Calculated properties

Task: estimate the DFT (r2SCAN) result for SrRu2GeP in I4mm.
Answer: density of states within about 0.4 eV of the Fermi level 0.436 states/eV per atom

Q: What does DFT-PBEsol give for a neutral Nb-on-W antisite in Nb₂WCrC₂ in P4mm (cell size N_atoms = 24)?
A: The density of states within about 0.4 eV of the Fermi level is 0.491 states/eV per atom.